Calculations on the gas-phase dissociative ionization e⁻ + InMe2(PH3) → InMe2⁺ + PH3 + 2 e⁻ with ωB97M-V//ωB97X-D3(BJ) (remark: not checked against measurements) yield a 0 K thermochemical threshold energy of 6.02 eV. Calculations on the gas-phase dissociative electron attachment e⁻ + NbMe4 → NbMe3⁻ + CH3 with r2SCAN-D4//ωB97X-D3(BJ) (remark: not checked against measurements) yield a 0 K thermochemical threshold energy of 1.98 eV. Calculations on the gas-phase dissociation Ni(MeCp)F⁻ → NiF + MeCp⁻ with ωB97M-V//ωB97X-D3(BJ) (remark: not checked against measurements; the double hybrid and the other functionals disagree) yield a ΔE of dissociation at 0 K of 3.05 eV. Calculations on lanthanum-doped wurtzite AlN (33.3% of cation sites) ((0001) film, 0% biaxial strain, one Al32La16N48 SQS) with r2SCAN meta-GGA (remark: the same calculation in r2SCAN+rVV10 missed its lab check) yield a kt² of 3.0 %. Calculations on the gas-phase reaction [Ga(OiPr)]2 → 2 Ga(OiPr) with a collision-limit estimate on PBE0-D3(BJ) (remark: not checked against measurements) yield a log10 of an upper bound on the high-pressure rate constant in s⁻¹ at 200 °C of 6.8, a log10 of an upper bound on the high-pressure rate constant in s⁻¹ at 300 °C of 9.1 and a log10 of an upper bound on the high-pressure rate constant in s⁻¹ at 400 °C of 10.7. Calculations on the gas-phase reaction [Zr(NMe2)4]2 → 2 Zr(NMe2)4 with ωB97M-V//PBE0-D3(BJ) (remark: not checked against measurements) yield a 298 K dissociation enthalpy of 88.9 kJ/mol, a Gibbs free energy of reaction at 298 K and 1 bar of 5 kJ/mol, a Gibbs free energy of reaction at 500 K and 1 bar of -47 kJ/mol and a Gibbs free energy of reaction at 700 K and 1 bar of -95 kJ/mol. With ωB97X-D3(BJ), we obtain for gaseous POCl⁻ (doublet, anion of: chlorooxophosphorus) a zero-point energy of 0.109 eV. With binary-encounter-Bethe (BEB) theory on Hartree-Fock orbitals with an ωB97M-V threshold, we obtain for gaseous Si(CF3)F (name: fluoro(trifluoromethyl)silicon) (remark: not checked against measurements) a Maxwellian electron-impact ionization rate coefficient at Te = 2 eV of 1.1e-16 m³/s, a Maxwellian electron-impact ionization rate coefficient at Te = 3 eV of 8.6e-16 m³/s, a Maxwellian electron-impact ionization rate coefficient at Te = 5 eV of 6e-15 m³/s and a Maxwellian electron-impact ionization rate coefficient at Te = 10 eV of 3.7e-14 m³/s. Calculations on the gas-phase dissociation GaH(NH2) → Ga(NH2) + H with B2GP-PLYP-D3(BJ)//ωB97X-D3(BJ) (remark: not checked against measurements) yield a dissociation energy at 0 K of 1.24 eV. With r2SCAN-D4/SMD//B3LYP-D4, we obtain for H2SO4(aq) + Ge(OH)3(OSiH3)(aq) → S(O)2(OH)(OGe(OH)3)(aq) + SiH3(OH)(aq) (undissociated species, c = 1 mol/L, pure H2O as implicit solvent only) (remark: checked against only a few measurements) a reaction free energy at 25 °C of 6.1 kJ/mol. Calculations on substitutional W on the Hf site (WHf) in ordered Hf0.5Zr0.5O2 (space group Pc) (total spin moment of 2 μB in the -2 charge state and 1 μB in the -3 charge state) with DD-r2SCAN (remark: one charge is never the lowest (negative U); from an extrapolated curve; such barriers missed their lab check, and real ones can be far lower) yield a height of the crossing point above the initial-state minimum in the configuration coordinate diagram, electron capture at q = -2 of 0.10 eV and a Marcus barrier for conduction-band electron capture by the -2 charge state of 0.05 eV. Calculations on Cu on Ti's site in tetragonal SrTiO3 (space group I4/mcm) (charge -1, spin 1, about C1 symmetry, nucleus: Ti with 6 O at 1.91 to 2.01 Å, 3.9 Å from the atom with the most spin, mean of 3 alike) with PBEsol on HSE06 geometries (remark: hardly checked against measurements for such a metal; some of the distortion may be the host's own) yield a ⁴⁷Ti isotropic hyperfine coupling constant of -4.01 MHz and a dipolar hyperfine constant T for ⁴⁷Ti (A∥ = a_iso + 2T) of -1.07 MHz.